DFT-PBEsol predicts that RbScTe2 (No. 160) (remark: doubtful) has a total (electronic + ionic) dielectric constant of 16.1.
r2SCAN+D3(BJ)-ATM predicts that CsIrTe2 (No. 166) (remark: doubtful) has a total (electronic + ionic) dielectric constant of 13.0.
DFT-PBEsol predicts that Li3VSe4 (P-43m) has a total (electronic + ionic) dielectric constant of 4.6.
DFT-r2SCAN predicts that Ba2Ag5LaSe5S (No. 8) (+0.5% equibiaxial strain in (010)) has a total (electronic + ionic) dielectric constant of 14.6.